Formula	Case	Method	Remark	E$_B$(Zr 3d5/2) (adsorbate-free surface E$_{vac}$ = 0, calibrated to one experimental line) [eV]
hydroxylated monoclinic ZrO2(-111), with 4.5 bridging OH per nm²	Zr atom (in C7H10NZr; bonded to N and 6 C, and to 2 O of the surface) of the adsorbed product of the step O-Zr(C5H5)(NMe2)2* → O-Zr(C5H5)(NMeCH2)* + HNMe2 (earlier: ZrCp(NMe2)3 binds at O-H and loses NMe2 as HNMe2), coverage 0.75 per nm²	HSE06 ΔSCF on r²SCAN+rVV10 geometries	its lab check passed, but had no case like this; its calibration, in a metal, may not carry over; the product may have lower forms; less sure for a transition metal in a compound	184.76